crystal  symmetry  case  method  remark  result
triclinic PtSi₃P₂  P1, #1  V_P, on the 1a site, fractional coordinates 0.94, 0.56, 0.6  r2SCAN with HSE06 band edges  -  no. of unpaired e⁻ (charge +1) 0.00; no. of unpaired e⁻ (charge 0) 1; no. of unpaired e⁻ (charge -1) 0.00
NaPO3  P-1  Na vacancy, site 2i at 0.06 0.25 0.28  r2SCAN with HSE06 band edges  further charges may be stable  no. of unpaired e⁻ (charge 0) 1; no. of unpaired e⁻ (charge -1) 0.00
CuPt-ordered Ga₀.₅Al₀.₅As  -  Eu_Ga  r2SCAN with HSE06 band edges  further charges may be stable  no. of unpaired e⁻ (charge 0) 6; no. of unpaired e⁻ (charge -1) 7
Ba2ZrTiO6  Fm-3m  interstitial H  r2SCAN with HSE06 band edges  further charges may be stable  no. of unpaired e⁻ (charge +1) 0.00; no. of unpaired e⁻ (charge 0) 1